Calculated properties

YAu2Zn6 in P4/mmm
functional: r²SCAN
plasma frequency ω_p: 6.86 eV
rms band velocity at the Fermi level: 9.41 ×10⁵ m/s
ρ·λ: 10.6 ×10⁻¹⁶ Ω m²
minimum unscreened plasma frequency: 6.21 eV
maximum plasma frequency: 7.17 eV
ρ_0λ along the best axis: 9.62 ×10⁻¹⁶ Ω m²